Calculated properties

Within r2SCAN, monoclinic Na(NH3)NH2 (space group #9) is found to have a net moment of 0.00 μB per atom.
Within r2SCAN, PbSnO2 (space group Pc) is found to have an electronic permittivity by r2SCAN of 6.08.